Computed values

PET-OMAD-S (machine-learned potential) run on IrSn [P-3m1], point defect Sn_Ir (q = 0), 36-atom supercell, Ir-rich conditions finished: defect formation enthalpy ΔH_f = 1.7 eV
GGA-PBE run on TiTaGe2 [Amm2], (010) slab, 7.5-Å-thick slab finished: work function Φ = 3.8 eV